| compound | space group | system | method | remark | result |
|---|---|---|---|---|---|
| monoclinic (P21/c) Hf0.5Zr0.5O2 with La on 6.25% of the cation sites and Ta on 6.25% of the cation sites | - | clamped to the polar phase's (001) plane at +2% biaxial strain, in its own lowest orientation, one quasi-random Hf14Zr14La2Ta2O64 cell | r2SCAN+rVV10 | not checked against measurements | mean static k value at fixed strain 20.7; clamped static ε_⊥ with the long axis and the twofold axis in-plane 24.1; tr(ε_∞)/3 4.74; ε_min^S (static, smallest principal value) 16.7; ε_2^S (static, ε_1^S ≤ ε_2^S ≤ ε_3^S, principal values) 20.7; highest principal static relative permittivity at constant strain 24.8 |
| amorphous In-Ga oxide (In:Ga = 1:5) | - | Ga atom (bonded to 5 O at 1.88 to 2.03 Å), defect-free, quenched sample 3 | DFT (r2SCAN) | such values missed their lab check; a learned potential made the glass | NQCC C_Q for Ga-71 10.0 MHz; electric field gradient asymmetry parameter 0.40 |
| Ga dangling bond back-bonded to three As atoms near the HfO2/GaAs(110) interface | - | 1.0 Å into the GaAs from interface 2, the lower (110) face of GaAs against HfO2, total charge 0, reaction: Ga• + HF → Ga-F + H | hybrid DFT (HSE06) | one path at one site in one model; not checked against measurements | reaction energy from isolated reactants to isolated products 0.60 eV |
| zinc-blende GaAs | F-43m | N–Ga complex (N_As–Ga_As), charge +1, spin 1/2, about C1 symmetry, nucleus: Ga with 3 Ga at 2.46 to 2.56 Å, part of the defect and with the most spin | r2SCAN on HSE06 geometries | - | integrated spin magnetization in the atom's Voronoi volume 0.236 electrons |
| the aqueous equilibrium [TaOF2(OH)2(H2O)]⁻ + HF ⇌ [TaOF3(OH)(H2O)]⁻ + H2O | - | - | r2SCAN-D4/SMD//B3LYP-D4 with no outer waters | not checked against measurements, and ωB97M-V/SMD's mean absolute error on binding constants is 9.3 log units | base-10 logarithm of the equilibrium constant at 25 °C 10.4 |
| N on Si's site with added H near the interface of pseudomorphic Si0.75Ge0.25 on Si(001) | - | 7.9 Å into the Si0.75Ge0.25 from interface 1 | DFT (r2SCAN) | one site in one model; shallow levels aren't counted; the passivant doesn't stay bonded at the defect | stable charge state q for E_F anywhere in the Si0.75Ge0.25 band gap 0.00 e |
| zincite (ZnO) | - | Al–Ag complex (Al_Zn–Ag_Zn), charge +1, C1 symmetry, local vibrational mode: the highest of 8, mainly a stretch of O-Al | PBEsol at r2SCAN's lattice | its lab check passed, but had no case like this | mode frequency (harmonic) 723 cm⁻¹ |
| Ru(0001) slab with H adatoms in threefold fcc sites at full monolayer coverage | - | C atom (bonded to 2 H, N and C; one of 4 alike) of intact adsorbed SiH2(NEt2)2, θ = 0.63 nm⁻² | PBEsol ΔSCF on r2SCAN+rVV10 geometries | not checked against measurements; at best metastable, as a reacted form is lower | core-level C 1s binding-energy shift (relative to C bonded to 2 H, N and C in gaseous SiH2(NEt2)2, after adding the adsorbate-free surface's work function) -0.67 eV |
| TaN | P-62m | Ir on N's site | optB86b-vdW on r2SCAN geometries | not checked against measurements; may not be converged with the cell's size | Ir impurity formation energy, referenced to bulk Ir and N2 8.06 eV |
| wurtzite AlN | P63mc | B on Al's site next to Hf on Al's site, charge -1, atom: Hf with 4 N at 2.02 to 2.16 Å and 1 B at 2.35 Å, part of the defect | r2SCAN ΔSCF | such values missed their lab check, which had only other elements; the ground state's spin is unsure; the frozen core may make Hf's shifts 10 to 20% too large | Hf 4f core-level shift with respect to Hf_Al in the +1 charge state -1.86 eV; initial-state Hf 4f binding-energy shift with respect to the Hf_Al defect with charge +1 -1.69 eV; final-state component of the Hf 4f CLS (vs. Hf_Al with q = +1) -0.17 eV |
| silicon vacancy near the interface of HfO2/SiO2 on Si0.5Ge0.5(001) coherently strained to Si | - | d = 7.4 Å from interface 1 on the Si0.5Ge0.5 side, upper Si0.5Ge0.5 (001) face contacting SiO2, 4×Si coordination | DFT (r2SCAN) | one site in one model; one charge is only metastable; the defect moves or rebonds away from this site; a nearby site is lower; a lower state of another sort isn't counted; its rebonding leaves an atom further out short of a bond; not converged with the cell's size; the same calculation in HSE06 missed its lab check | (+1/0) charge transition level above the VBM of Si0.5Ge0.5 0.86 eV; (-1/-2) charge transition level above the VBM of Si0.5Ge0.5 -0.79 eV |
| Mo adatom on single-layer 1T-PtSe2 | - | - | r2SCAN+rVV10 | this method missed its lab check on metal adatoms; one such structure, met by chance | E_ads relative to the isolated atom, incorporated or surface-restructured configuration -4.427 eV |
| gaseous CH2(SiCl3)2 | - | name: bis(trichlorosilyl)methane | G0W0@ωB97X-D3(BJ)//ωB97X-D3(BJ) | - | binding energy of the occupied level numbered 1 from the HOMO, degenerate sets counted once 11.8 eV; binding energy of the occupied level numbered 2 from the HOMO, degenerate sets counted once 12.1 eV; binding energy of the occupied level numbered 3 from the HOMO, degenerate sets counted once 12.4 eV; binding energy of the occupied level numbered 4 from the HOMO, degenerate sets counted once 12.8 eV; binding energy of the occupied level numbered 5 from the HOMO, degenerate sets counted once 13.1 eV; binding energy of the occupied level numbered 6 from the HOMO, degenerate sets counted once 14.3 eV |
| amorphous oxide of Ga and Zn in the atomic ratio 1:1 | - | Ga atom (bonded to 4 O; 3.11 Å from the defect) at an O vacancy (charge 0; the missing O was bonded to 2 Ga and 1 Zn; nearest metals Ga at 1.2 Å, Ga at 1.7 Å, Zn at 2.7 Å, Ga at 3.1 Å and Zn at 3.3 Å) | HSE06 on r2SCAN geometries | such values missed their lab check; a learned potential made the glass | NQCC C_Q for Ga-71 33.1 MHz |
| the reaction Al(CH3)3* → Al(CH3)2* + CH3* on Al/Co-terminated CoAl(110) precovered with 6.6 Cl per nm² | - | 0.91 nm² cell | optB88-vdW//rev-vdW-DF2 | the same calculation in rev-vdW-DF2 missed its lab check on clean surfaces' barriers; the saddle has no imaginary mode on a rigid slab; the layer rearranges into a higher form than its reference, and a lower one may exist; it binds differently on the clean surface; DFT didn't follow the whole path; the clean surface's value is doubtful | TS energy shift, covered minus clean surface, gas-referenced 0.94 eV |
| diffusion of the pair of substitutional B and a vacancy on Si sites in bulk NiSi2 | - | - | RPBE | the same calculation in r2SCAN missed its lab check | energy barrier for migration 1.34 eV |
| tungstenite (WS2) | P63/mmc | H–vacancy complex (H_i–V_W), 2H polytype, at the measured lattice, charge -1, Cs symmetry, atom: the defect's H, with 1 S as neighbours | DFT (r2SCAN) | the ground state's spin is unsure | highest single-atom vibrational wavenumber with all other atoms frozen 2531 cm⁻¹; middle principal Einstein frequency of the atom with the rest of the lattice held fixed 698 cm⁻¹; Einstein wavenumber along the softest principal axis (all other atoms fixed) 674 cm⁻¹ |
| C1 Si1 | F-43m | Fe substituting for Si at the C core of a 90° Shockley partial, Burgers vector 1/6⟨112⟩, line along ⟨110⟩, glide plane (111), core structure: glide set, with the double-period reconstruction, one defect per 12.3 Å of line | DFT (r2SCAN) | not checked against measurements | (0/-1) transition level above the bulk valence band maximum for the defect at the dislocation core 1.39 eV; charge transition level ε(+1/0) in the bulk, relative to the VBM 0.65 eV; charge transition level ε(0/-1) in the bulk, relative to the VBM 0.93 eV |
| amorphous In-Ga-Zn oxide (In:Ga:Zn = 2:3:1) | - | O atom (bonded to 1 In and 2 Ga; 2.60 Å from the defect) at an O vacancy with one H 2.1 Å away (charge -1; as H on metal; the missing O was bonded to 1 In and 2 Ga; the metals nearest to the vacant site are Ga at 1.6 Å, Ga at 1.6 Å, In at 2.3 Å, Ga at 3.5 Å and Ga at 3.8 Å) | HSE06 on r2SCAN geometries | such values missed their lab check; a learned potential made the glass; metals trap two of the electrons, and in HSE06 such forms are almost never as stable as charge +1 | nuclear quadrupole coupling constant C_Q of ¹⁷O 4.69 MHz |
| zircon (ZrSiO4) | - | As at an interstitial site, at the global minimum of its migration energy profile | hybrid DFT (HSE06) | a rival form or path lies close; not checked against measurements | algebraically smallest eigenvalue of P_ij, the elastic dipole tensor, in the +3 charge state with E_F at the valence-band edge (positive if the crystal expands) 13.0 eV; second-largest principal value of the elastic dipole tensor P_ij at q = +3 with the Fermi level at the valence band edge (positive sign for expansion) 24.6 eV; largest principal value of the elastic dipole tensor in charge state +3 with the Fermi level at the VBM (positive for lattice expansion) 30.8 eV |
| bare Ge(100) slab with p(2×2) dimer buckling | - | C atom (bonded to N and 2 C; one of 2 alike) of intact adsorbed benzotriazole, θ = 0.78 nm⁻² | r2SCAN ΔSCF on r2SCAN+rVV10 geometries | its lab check passed, but had no case like this; less sure, as electrons probably drifted into a level that the hole pulls down | binding energy E_b of the carbon 1s level with respect to the vacuum level of the surface without adsorbates (calibrated to one measured line) 291.34 eV |
| H at an interstitial site in amorphous In-Hf-Zn oxide (In:Hf:Zn = 3:1:2 at. ratio) | - | 145-atom supercell, sample 5 | HSE06 + transition-state theory with r2SCAN prefactors | a learned potential made the glass; the activation energy is too high, to judge by measurements on In-Ga-Zn oxides | Arrhenius E_a of defect diffusivity D, charge +1, 100–400 °C 1.22 eV; log10 D_0 (cm²/s), q = +1, 100–400 °C -1.9 |
| reactant complex of the gas-phase ligand exchange Mo(N(CH3)2)4 + Al(CH3)3 → Mo(N(CH3)2)3(CH3) + Al(N(CH3)2)(CH3)2 | - | singlet state | PW6B95-D3(BJ)//ωB97X-D3(BJ) (ωB97X-V for some structures) | not checked against measurements; spin-contaminated | H(298 K) − ΣH(free reactants, 298 K) -105.8 kJ mol⁻¹ |
| amorphous oxide of Ga and Zn in the atomic ratio 2:1 | - | O atom (bonded to 3 Ga; 3.55 Å from the defect) at interstitial H (charge -1; as H on metal; nearest metals Ga at 1.5 Å, Ga at 3.3 Å, Zn at 3.3 Å, Ga at 3.3 Å and Ga at 3.4 Å) | HSE06 on r2SCAN geometries | such values missed their lab check; a learned potential made the glass; usually not the lowest form at this charge; includes a lasting rearrangement of the glass; the sign means little, as η is near 1 | nuclear quadrupole coupling constant C_Q of ¹⁷O 5.00 MHz |
| Si32C16O48H32 model of organosilicate glass (SiCOH) in which one bridge in four is CH2 | - | reaction Si-C + HBr → Si-Br + H-C of one molecule with one Si-C bond, scission of a representative 1.84 Å bond, with 3 O and 1 C around the attacked silicon and 2 H and 2 Si around the leaving carbon, whose other bonds lie 110°, 110° and 110° from it | transition-state theory on r2SCAN+rVV10 | not checked against measurements; the glass is a bond-switching model; no tunnelling or back reaction | log10 of the frequency factor in s⁻¹ at 25 °C, zero-point term included 11.6; base-10 logarithm of the unimolecular rate constant in s⁻¹ for reaction of the pre-reactive complex at 400 °C -4.7; log10 per-bond rate (s⁻¹, equilibrated with 1 bar of gas, 400 °C) -8.1; log10 of the frequency factor in s⁻¹ at 400 °C, zero-point term included 12.0; base-10 logarithm of the unimolecular rate constant in s⁻¹ for reaction of the pre-reactive complex at 900 °C 2.5; log10 per-bond rate (s⁻¹, equilibrated with 1 bar of gas, 900 °C) -2.2 |
| a-InGaZnO (In:Ga:Zn = 5:1:6) | - | O atom (of a hydroxyl; neighbours In at 2.09 Å (which has 6 O), Zn at 2.12 Å (4 O), In at 2.34 Å (5 O); H at 0.975 Å; 0.98 Å from the defect) at interstitial H (charge -1; as a hydroxyl; nearest metals Zn at 2.4 Å, In at 2.4 Å, Zn at 2.4 Å, In at 2.5 Å and Zn at 2.9 Å) | HSE06 ΔSCF on r2SCAN geometries | a learned potential made the glass; the structure isn't a minimum in HSE06; it may ionize in a larger cell; metals trap two of the electrons, and in HSE06 such forms are almost never as stable as charge +1; without the cell's charged background, about 0.2 eV higher per unit of positive charge | oxygen 1s core-level binding energy minus its mean value in the film without defects 1.28 eV |
| aqueous-phase scission of the gallium–phosphorus bond in Ga(OH)2(H2O)-PH2 (a molecular model for GaP) by HF | - | pathway with the entering group first bound to the metal, at 1 M etchant with 4 more explicit waters | PBE0-D3(BJ)/SMD//B3LYP-D4 | this method missed its lab check; includes the metal's uptake of water; the metal may hold too few waters | G_rel(INT1), separated-reactant reference, intact bond and no new group other than water on the metal, 25 °C 5.1 kJ mol⁻¹ |
| the aqueous cleavage of the Nb-O bond of NbO(OH)2-ONbO(OH)2 (a cluster model of Nb2O5) by OH⁻ | - | 3 further explicit waters, etchant at 1 mol/L, hydrolysis | LC-ωPBE-D3(BJ)/SMD//B3LYP-D4 | this method missed its lab check; in ωB97M-V/SMD it lies below a neighboring minimum, so is no barrier from that side; includes the metal's uptake of water; the metal may hold too few waters; forms with a further bridge, which can be much lower, were left out | Gibbs energy of activation Δ‡G from separated reactants (niobium–oxygen bond cleavage, T = 25 °C) -48.5 kJ mol⁻¹ |
| In2O3 in the amorphous state | - | O atom (bonded to 4 In; 3.23 Å from the defect) at two interstitial H from a split H2 (charge 0; as one H on metal and a hydroxyl; the metals nearest to either H are In at 1.7 Å, In at 2.7 Å, In at 2.8 Å, In at 2.9 Å and In at 3.2 Å) | LAK on r2SCAN geometries | such values missed their lab check; a learned potential made the glass; includes a lasting rearrangement of the glass | nuclear quadrupole coupling constant C_Q of ¹⁷O -2.30 MHz |
| Si(111) with one Si-H bond per outermost atom, of which 5.2 per nm² are converted to Si-I | - | recoil ejection of SiI from the surface, kick along the outward normal to the group SiI as a whole, which has 3 Si-Si bonds to the surface and whose Si lies 2.45 Å below the highest atom, 1.15 nm² cell at 0 K, one trajectory after a recoil of 29.17 eV, the departing fragment being the kicked atoms with any ligands that hung on them, less any that have broken away | r2SCAN molecular dynamics | - | E_⊥ of the departing fragment at 64.91 fs 20.36 eV; E_⊥ of the departing fragment at 74.87 fs 19.82 eV; E_⊥ of the departing fragment at 124.79 fs 1.69 eV |
| unmodified gold (111) | - | ordered monolayer of the carboxylic acid C8H8O2 (R-COOH → RCOO* + ½ H2, R = benzyl), coverage 3.92 molecules nm⁻², 2 per surface cell | BEEF-vdW on rev-vdW-DF2 geometries | not checked against measurements; without the herringbone reconstruction | energy of reaction per attached molecule starting from the unfunctionalised substrate and the gas (negative if downhill) 0.37 eV; bare-surface work function Φ_0 5.39 eV |
| zircon-type HfSiO4 | - | Y–P complex (Y_Hf–P_Si), charge -1, spin 1/2, about C1 symmetry, nucleus: Si with 4 O at 1.62 to 1.63 Å, 5.47 Å from the atom with the most spin | r2SCAN on HSE06 geometries | this charge is never the stable one; the isotropic part lacks core polarization | Fermi-contact hyperfine coupling a for silicon-29 -2.06 MHz; silicon-29 dipolar hyperfine coupling constant (A∥ − A_iso)/2 -0.24 MHz |